Calculated properties

Within PBEsol, PdNi5 (space group C2/m) (spins ferromagnetic) is found to have a density of states within about 0.4 eV of the Fermi level of 1.518 states/eV per atom, a spin polarisation near the Fermi level of -63.82 % and a largest spin moment on one atom of 0.666 μB.
CaCu₂O₃ (space group Pmmn, No. 59) (+1% (001) biaxial strain, out-of-plane dimension fixed) was studied in r²SCAN+D3(BJ)-ATM, where its density of states within about 0.4 eV of the Fermi level equals 0.282 states/eV per atom, its energy relative to the unstrained cell equals 1.919 meV/atom and its mean in-plane stress, positive in tension equals 2.492 GPa.
Pu₃Cd (space group P4mm, No. 99) was studied in rev-vdW-DF2, where its density of states within about 0.4 eV of the Fermi level equals 2.528 states/eV per atom and its largest spin moment on one atom equals 4.270 μB.
TaNbPt₁₄ (space group P1̄, No. 2) was studied in PBEsol, where its density of states within about 0.4 eV of the Fermi level equals 0.814 states/eV per atom.
Nb₂MoReSe₈ (space group P3m1, No. 156) was studied in rev-vdW-DF2, where its density of states within about 0.4 eV of the Fermi level equals 0.533 states/eV per atom.
Within r2SCAN, Al2BN2P (space group P3m1) is found to have a density of states within about 0.4 eV of the Fermi level of 0.121 states/eV per atom.
CoPt₃Al₁₂ (space group P4/mmm, No. 123) was studied in TM, where its density of states within about 0.4 eV of the Fermi level equals 0.409 states/eV per atom.
Within PBEsol, W₂Fe₃As (space group P6₃/mmc, No. 194) (magnetic moments in a 120° arrangement) is found to have a density of states within about 0.4 eV of the Fermi level of 1.392 states/eV per atom, a largest spin moment on one atom of 0.681 μB and an energy relative to the parallel start of 36.06 meV per Fe atom.